First-principles data

Compound	Symmetry	Case	Method	Remark	Result
Ag2CdSiTe4	I-42m, no. 121	(101) facet, top layer a half layer of Cd, then Te, from the bulk band edges	r²SCAN+rVV10	-	ionization energy 5.14 eV
LuBi3O6	R-3, no. 148	Co atom occupying a Lu lattice site, on the 3a site, fractional coordinates 0, 0, 0	r²SCAN with HSE06 band edges	further charges may be stable; Its formation energy is below zero at every Fermi level, so either the crystal takes up this defect in bulk, or a competing phase that would limit it isn't listed	transition level above valence band (-1/-2) 3.15 eV; transition level below conduction band (-1/-2) 0.30 eV
ordered AgInSe0.5S1.5	C2, no. 5	Ni atom occupying an In lattice site	hybrid DFT (HSE06)	-	transition level above valence band (0/-1) 0.29 eV; transition level below conduction band (0/-1) 1.05 eV
Ba8V7O22	C2/m, no. 12	(001) facet, top layer Ba, then O	r²SCAN+U	The ionisation energy lies outside the usual range, so it may be wrong	moment within spheres of topmost atoms (V) 0.00 μB
GaAs	-	complex of a Ga-site vacancy and a H interstitial defect	hybrid DFT (HSE06)	v_Ga–H_i can rearrange into a lower defect; another spin is within 0.1 eV	net spin moment (charge 0) 2 μB
Ga4TiO8	C2/m	Ti on Ga's site, site 4i at 0.24 0 0.64	r²SCAN with HSE06 band edges	further charges may be stable	zero phonon line (hole capture at charge 0) 3.57 eV; relaxation energy (hole capture at charge 0) 0.85 eV; mean phonon energy (hole capture at charge 0) 77 meV; lower bound on the Huang Rhys factor (hole capture at charge 0) 11.0; classical barrier to nonradiative capture (hole capture at charge 0) 2.16 eV; emission peak if radiative (hole capture at charge 0) 2.72 eV
ScNi2Si2	I4/mmm	(101) surface, ending in Ni over Si	DFT (r2SCAN)	-	work function 4.92 eV
ZnIn2Te3Se	P1, no. 1	antisite In on the Zn sublattice	hybrid DFT (HSE06)	-	transition level above valence band (+1/0) 1.63 eV; transition level below conduction band (+1/0) 0.02 eV
RbMnP2O7	P21/c	(001) surface, ending in half a plane of O over O, Rb, P, PO, O, Mn2O6, O, PO, P, Rb, O and 2 O, from the bulk band edges	hybrid DFT (HSE06)	-	electron affinity 5.04 eV
ordered Mg0.25Hg0.25Cd0.5Se	I-42m, no. 121	small electron polaron	r²SCAN+rVV10	no self-trapped carrier was found	trapping energy 0.00 eV
ordered Mg0.75Zn0.25Se	P-43m, no. 215	interstitial Se, under the most favorable growth conditions for the defect	r²SCAN+rVV10 with HSE06 band edges	-	formation energy with Fermi level at valence band top (charge -2) 6.71 eV
ordered CdTe0.75S0.25	Pmn2_1, no. 31	(110) facet, top layer CdS, then CdTe	r²SCAN+rVV10	-	outer atoms move out from slab middle (S) -0.03 Å; outer atoms move out from slab middle (Cd) -0.64 Å
RbCdCl3	Pnma	In on Cd's site	r²SCAN+rVV10 with HSE06 band edges	further charges may be stable	zero phonon line (hole capture at charge -1) 3.57 eV; relaxation energy (hole capture at charge -1) 1.22 eV; mean phonon energy (hole capture at charge -1) 20 meV; lower bound on the Huang Rhys factor (hole capture at charge -1) 62.0; classical barrier to nonradiative capture (hole capture at charge -1) 1.14 eV; emission peak if radiative (hole capture at charge -1) 2.35 eV
SrCa5O6	C2/m, no. 12	N atom occupying an O lattice site, atomic position 4i: 0.26, 0, 0.74	r²SCAN with HSE06 band edges	further charges may be stable	emission width at 300 K (electron capture at charge 0) 0.60 eV
Mo2Ni9Zn	P4/mmm, no. 123	neutral Mo-site vacancy, Mo-rich regime	DFT (r2SCAN)	-	unrelaxed formation energy 0.26 eV
chalcopyrite MgSiAs2	-	Mg vacancy diffusion, ion charge: 2, path: the easiest	r²SCAN on a learned potential's paths	-	migration barrier 0.54 eV
Fe11Si5	Pm-3m, no. 221	pair of Fe_Si and Si_Fe antisite defects, charge: 0	DFT (r2SCAN)	-	energy to exchange two nearby atoms -0.74 eV
NdMnB4	Pbam	(110) surface, ending in NdB over B	DFT (r2SCAN)	-	outer atoms move out from slab middle (B) -0.18 Å; outer atoms move out from slab middle (Nd) 0.03 Å
HfZrO4	Pc	vacancy of O next to a vacancy of Zr, an ordered alloy	DFT (r2SCAN)	v_O–v_Zr(-6) may not be converged; v_Zr can rearrange into a lower defect	binding energy (positive if they attract) (v_O(-2) + v_Zr(-4) → v_O–v_Zr(-6)) -0.44 eV
GeSbTe3	R-3	(10-14) surface, ending in Te over Te, Sb and Ge	r²SCAN+rVV10	-	surface energy 0.33 J/m2
GeSiS3	P2_1/c, no. 14	H interstitial defect	DD-RSH-CAM	-	transition level above valence band (+1/-1) 1.72 eV; transition level below conduction band (+1/-1) 1.55 eV
SrSc2O4	Cmcm	(130) surface, ending in SrO over 2 O, from the bulk band edges	DFT (r2SCAN)	-	ionization energy 4.79 eV
BaSi7P10	P1, no. 1	interstitial Si, under the most favorable growth conditions for the defect	r²SCAN with HSE06 band edges	further charges may be stable	formation energy with Fermi level at valence band top (charge +3) -0.14 eV; formation energy with Fermi level at valence band top (charge +2) -0.35 eV; formation energy with Fermi level at valence band top (charge +1) 0.92 eV; formation energy with Fermi level at valence band top (charge 0) 2.27 eV
B2 ScZn	-	neutral Zn-site vacancy, Zn-rich regime	DFT (r2SCAN)	-	formation energy 1.75 eV
Ba8Bi4O17	P1	-	DFT (r2SCAN)	-	formation energy -2.18 eV/atom
PtSn4	Ccce, no. 68	(110) facet, top layer Sn, then Sn and Pt	DFT (r2SCAN)	-	surface energy 0.64 J/m2
ordered Cd0.5Zn0.5SiAs2	I-4, no. 82	(001) facet, top layer a half layer of As, then CdSi, from the bulk band edges	hybrid DFT (HSE06)	-	ionization energy 5.58 eV
GdCuO2	P6_3/mmc, no. 194	neutral O-site vacancy, O-rich regime	DFT (r2SCAN)	-	formation energy 5.43 eV
Ti3RuO8	Immm	O migration by the vacancy mechanism, path: the easiest that leads in all three directions	r²SCAN on a learned potential's paths	-	migration barrier in all three directions 1.20 eV
MnFe(BO3)2	P-1	(11-1) surface, ending in 2 O over MnFeB2O2	r²SCAN+U	-	tensile surface stress averaged over directions 3.7 N/m
BaCa2Sb2	P-3m1, no. 164	(10-11) facet, top layer Ca, then Sb	r²SCAN+rVV10	-	tensile surface stress averaged over directions 0.5 N/m
HgZn2Te3	Cc, no. 9	(010) facet, top layer HgZnTe2, then Te	r²SCAN+rVV10	-	surface energy 0.35 J/m2